{"compound": "rhombohedral Sr4N2BrI", "space_group": "R-3m", "method": "r2SCAN", "formation energy from the elements [eV per atom]": -1.48}
{"compound": "orthorhombic PbCoFe14", "space_group": "Cmmm", "method": "r2SCAN", "remark": "doubtful: it includes the strain energy of another functional's geometry", "formation energy from the elements [eV per atom]": 0.12}
{"compound": "monoclinic Pb6STe5", "space_group": "C2/m", "method": "PBEsol", "formation energy from the elements [eV per atom]": -0.38}
{"compound": "monoclinic W2As3", "space_group": "C2/m", "method": "r2SCAN", "formation energy from the elements [eV per atom]": -0.10}